First-principles data

1. In1 Pd1 Ti1 Zr1 in P4mm, (110) face, 12.8-Å-thick slab: HSEsol DOS within ~0.2 eV of EF 0.612 states/eV per atom
2. Br6 K1 Re1 in R3̄, point defect Ru_Re, 1 of 4 replaced: DFT-r2SCAN (remark: doubtful) DOS within ~0.4 eV of EF 0.456 states/eV per atom, net spin magnetisation per cell 8.994 Bohr magnetons, largest atomic spin magnetic moment 1.970 Bohr magnetons
3. Cu1 Pt2 Si2 Sr1 in P3̄m1, (101̄0) face, 10.8-Å-thick slab: DFT-r2SCAN electron work function 4.5 eV
4. Co2 Cr1 Ga1 in Fm3̄m, point defect Ge_Ga, 1 of 8 replaced: BEEF-vdW DOS within ~0.4 eV of EF 0.968 states/eV per atom, spin polarization around the Fermi energy 78.38 %, net spin magnetisation per cell 25.23 Bohr magnetons, largest atomic spin magnetic moment 1.714 Bohr magnetons
5. Mg6 Sc5 Zr3 in Amm2: PET-MAD-S 1.6 (machine-learned potential) polycrystalline shear modulus in the Voigt-Reuss-Hill approximation 27.33 GPa, VRH-averaged elastic modulus E 69.64 GPa, maximum zone-centre vibrational frequency of the computational cell 244.9 cm⁻¹, ν (Hill average) 0.274, polycrystalline longitudinal sound velocity 5.197 km s⁻¹, S-wave velocity of the polycrystalline material 2.899 km s⁻¹
6. Pd2AgB in R3m, neutral Ag vacancy, 28-atom cell: DFT-r2SCAN DOS within ~0.4 eV of EF 0.236 states/eV per atom
7. Rb2MnCu2Te4 in C2/m: DFT-r2SCAN DOS within ~0.2 eV of EF 0.419 states/eV per atom, spin polarization around the Fermi energy 36.33 %, largest atomic spin magnetic moment 4.133 Bohr magnetons
8. Br4 Cs2 I2 Sn1 in I4/mmm, (100) face, 4.0-Å-thick slab: HISS (remark: doubtful: it includes the strain energy of another functional's geometry) surface energy per unit area 0.1 J/m2
9. Mg4 Zn3 in R3̄, point defect Va_Zn (q = 0), 28-atom cell, Zn-rich growth conditions: DFT-r2SCAN defect formation enthalpy ΔHf 0.4 eV
10. TlZnCl3 in C2/m: HSE12 theoretical bandgap 5.5 eV
11. Ru1 V11 in Immm: PET-MAD-S 1.6 (machine-learned potential) lowest Γ-point phonon frequency excluding acoustic modes (imaginary reported as negative) 157.1 cm⁻¹
12. B1 S3 Y4 in Cmmm: DFT-HSE06 bulk modulus B0 90 GPa
13. stibnite antimony sulfide, point defect Pb_Sb (3-fold site), 1 of 16 replaced: r2SCAN+rVV10+SOC (remark: doubtful: it includes the strain energy of another functional's geometry) energy of substitution 0.3 eV
14. O1 Sc2 Sn2 Ti2 in I4/mmm, point defect Cl_O, 1 of 5 replaced: DFT-PBEsol DOS within ~0.4 eV of EF 0.840 states/eV per atom
15. At2 Sn1 in P6₃mc, atomically thin sheet, 3L: DFT-HSE06 electron effective mass m* 0.18 mₑ
16. In2Al2GaP4As in Imm2: DFT-PBEsol (remark: doubtful) electron effective mass m* 0.38 mₑ
17. C8 Si7 Ti1 in Cm, point defect P_C (site 6 of 8), 1 of 16 replaced: DFT-r2SCAN lattice parameter along the a axis 21.40 angstrom, cell parameter along the b axis 3.136 angstrom, lattice constant c 5.469 angstrom, mean distance between the dopant and its 4 nearest neighbours 2.183 angstrom, relative change in mean atomic volume 3.951 %
18. Ag1 Cl5 K4 in I4, (110) face, 13.5-Å-thick slab: DFT-HSE06 VBM depth below vacuum 5.5 eV
19. VSe2 in Cmce, sheet, 2 layers: HSE06+D3(BJ) VBM depth below vacuum 6.0 eV
20. A-type holmium(III) oxide: r2SCAN-L (remark: not the ground state) net magnetization 1.6 μB per atom
21. molybdenum(VI) oxide-II in P2₁/m, point defect P_Mo, 1 of 8 replaced: DFT-r2SCAN theoretical largest gap near EF 1.153 eV, theoretical energy gap between occupied and unoccupied states 1.153 eV; vs measured: undoped MoO3 (Pnma): optical gap 3.1 eV (commercial sample, approximate, optical absorption edge)
22. MgCdHg4Zn2Te8 in Cm: DFT-PBEsol theoretical bandgap 0.0 eV
23. Ge6 Rh7 Sc4 in Im3̄m, point defect Bi_Ge, Bi doping level: 16.7%: DFT-HSE06 DOS within ~0.4 eV of EF 0.295 states/eV per atom
24. Co8 Hf1 Mg3 in P3m1, point defect Mg_Co (q = 0) (site 4 of 4), simulation box of 36 atoms: AM05 DOS within ~0.4 eV of EF 1.126 states/eV per atom, spin polarization around the Fermi energy -38.98 %, net spin magnetisation per cell 22.74 Bohr magnetons, largest atomic spin magnetic moment 1.229 Bohr magnetons